{"formula": "In2Ga3Al2P7", "sg": "R3m", "xc": "PET-OMat-S (machine-learned potential)", "formation enthalpy [eV/atom]": -0.40}
{"formula": "Rh2S3", "sg": "Pbcn", "case": "P substituting for S (site 1 of 2), 1 in 24", "xc": "DFT-PBEsol", "theoretical gap between the highest occupied and lowest unoccupied levels [eV]": 0.000}
{"formula": "ScFeCo2Sb2", "sg": "Pmn21", "case": "Pt-on-Fe substitution (PtFe), 1 in 4", "xc": "DFT-PBEsol", "N(E) within ~0.4 eV of E_F [states/eV per atom]": 0.585, "spin polarisation in the vicinity of the Fermi level [%]": 17.02, "total magnetization of the cell [Bohr magnetons]": 10.14, "maximum spin magnetic moment on a single atom [Bohr magnetons]": 2.780}
{"formula": "CsSnGaF6", "sg": "P1", "xc": "HSE12s", "theoretical largest spacing between adjacent energy levels near the Fermi level [eV]": 5.644, "theoretical gap between the highest occupied and lowest unoccupied levels [eV]": 5.644}
{"formula": "LaPt2B2C (100)", "sg": "I4/mmm", "case": "9.6 Å film", "xc": "MVS", "N(E) within ~0.2 eV of E_F [states/eV per atom]": 0.379}
{"formula": "MgRh2Ni (100)", "sg": "I-4m2", "case": "3.7 Å film", "xc": "DFT-HSE06", "theoretical band gap [eV]": 0.00}
{"formula": "CaAu6Zn6", "sg": "P6/mmm", "case": "neutral vacancy on the Zn sublattice (VZn), 39-atom cell, from the pure elements", "xc": "PET-OMat-S (machine-learned potential)", "energy of formation [eV]": 0.79}
{"formula": "GeSi3C3Sn", "sg": "P3m1", "case": "neutral Si-on-Ge antisite (site 1 of 2), 48-atom cell, from the pure elements", "xc": "DFT-PBEsol", "energy of formation [eV]": -0.27}
{"formula": "1T-TiTe2", "sg": "P-3m1", "case": "sheet, 2 layers", "xc": "r2SCAN+D3(BJ)", "N(E) within ~0.2 eV of E_F [states/eV per atom]": 0.397}
{"formula": "Mn4ZnN3", "sg": "P63/mmc", "case": "Al-on-Zn substitution (AlZn), 25% Al", "xc": "DFT-HSE06", "total magnetization of the cell [Bohr magnetons]": 51.23, "maximum spin magnetic moment on a single atom [Bohr magnetons]": 3.281}
{"formula": "YAuCuIn (110)", "sg": "F-43m", "case": "4.8 Å film", "xc": "DFT-r2SCAN", "average nearest-neighbor distance ⟨d_NN⟩ [Å]": 2.764, "film thickness (nucleus to nucleus) [Å]": 2.781, "shortest nearest-neighbor distance [Å]": 2.733}
{"formula": "LaPdHg", "sg": "P-62m", "case": "(10-10) surface, 6.7 Å film", "xc": "rev-vdW-DF2", "remark": "doubtful: it includes the strain energy of another functional's geometry", "E_surf [J m-2]": 1.23}
{"formula": "Fe5Co6Al", "case": "(001) film, about 12 Å thick ({110} on the underlying cubic axes)", "xc": "DFT-PBEsol", "vacuum work function [eV]": 5.06}
{"formula": "ordered Mg0.25Hg0.5Zn0.25S", "sg": "R3m", "xc": "DFT-r2SCAN", "m_h* (harmonic average over directions) [m_0]": 0.314}
{"formula": "IrPtTe6 (10-10)", "sg": "R-3", "case": "9.4 Å film", "xc": "DFT-PBEsol", "E_surf [J m-2]": 0.67}
{"formula": "ZrSn4S10", "sg": "C2/m", "xc": "r2SCAN+D3(BJ)", "average layer-to-layer distance [Å]": 5.942}
{"formula": "BaCuSn", "sg": "P4/nmm", "case": "(100) surface, 7.0 Å film", "xc": "DFT (LDA)", "theoretical band gap [eV]": 0.00}
{"formula": "Mg6CuGa", "sg": "Amm2", "case": "Mn substituting for Mg (site 2 of 4), 1 in 24", "xc": "DFT-r2SCAN", "remark": "doubtful: the cells may differ in a second way, such as a distortion that only some of them made, so their differences needn't come from the stated change", "cell length b [Å]": 6.377, "length of lattice vector c [Å]": 10.13}
{"formula": "TaRh2Zn", "sg": "I4/mmm", "case": "Hg-on-Zn substitution (HgZn), 1 in 8", "xc": "DFT-r2SCAN", "a [Å]": 4.104, "length of lattice vector c [Å]": 6.977, "average of the 12 shortest interatomic distances from the doping site [Å]": 2.813, "volume change per atom [%]": 1.255}
{"formula": "MgAu6Ag", "sg": "P-6m2", "case": "neutral Au vacancy (site 1 of 2), 24-atom cell, from the pure elements", "xc": "DFT-PBEsol", "remark": "doubtful", "energy of formation [eV]": 0.75}
{"formula": "NdAlH6", "sg": "R-3m", "xc": "DFT-HSE06", "magnetic moment per atom [Bohr magnetons per atom]": 0.38}
{"formula": "Sc2FeCo3", "sg": "P63/mmc", "case": "(10-10) surface, 12.6 Å film", "xc": "DFT-HSE06", "remark": "doubtful", "vacuum work function [eV]": 3.27}
{"formula": "UCu2P2 (11-20)", "sg": "P-3m1", "case": "5.8 Å film", "xc": "DFT-HSE06", "maximum spin magnetic moment on a single atom [Bohr magnetons]": 1.995}
{"formula": "FeNi2", "sg": "Cmcm", "xc": "DFT-HSE06", "N(E) within ~0.2 eV of E_F [states/eV per atom]": 0.247, "spin polarisation in the vicinity of the Fermi level [%]": -20.58, "maximum spin magnetic moment on a single atom [Bohr magnetons]": 3.402}
{"formula": "V7Si", "sg": "I4/mmm", "xc": "DFT-r2SCAN", "a [Å]": 4.214, "length of lattice vector c [Å]": 11.82, "ρ [g cm⁻³]": 6.089, "average nearest-neighbor distance ⟨d_NN⟩ [Å]": 2.555, "shortest nearest-neighbor distance [Å]": 2.542}
{"formula": "ordered TaW0.5Mo0.5Se4", "sg": "P-6m2", "case": "neutral vacancy on the Ta sublattice (VTa), 36-atom cell", "xc": "DFT-HSE06", "N(E) within ~0.4 eV of E_F [states/eV per atom]": 0.284}
{"formula": "La2YCu3O6", "sg": "C2/m", "case": "(110) surface, 10.8 Å film", "xc": "DFT-HSE06", "theoretical band gap [eV]": 3.61}
{"formula": "NbIr7", "sg": "Fm-3m", "case": "neutral vacancy on the Ir sublattice (VIr) (next to 10 Ir and 2 Nb), 32-atom cell", "xc": "DFT-HSE06", "N(E) within ~0.4 eV of E_F [states/eV per atom]": 0.594}
{"formula": "Nb4CoAs", "sg": "P4/mcc", "xc": "PBEsol+DMFT", "theoretical band gap [eV]": 0.00}
{"formula": "ScHfCuGa", "sg": "F-43m", "xc": "DFT-r2SCAN", "spin polarisation in the vicinity of the Fermi level [%]": 2.41, "maximum spin magnetic moment on a single atom [Bohr magnetons]": 0.302}
{"formula": "YScN2", "sg": "R3m", "case": "neutral N interstitial, 48-atom cell, from the pure elements", "xc": "DFT-HSE06", "remark": "doubtful: it includes the strain energy of another functional's geometry", "energy of formation [eV]": 2.93}
{"formula": "VNbO4", "sg": "Pmma", "xc": "DFT-HSE06", "remark": "doubtful", "theoretical largest spacing between adjacent energy levels near the Fermi level [eV]": 1.293}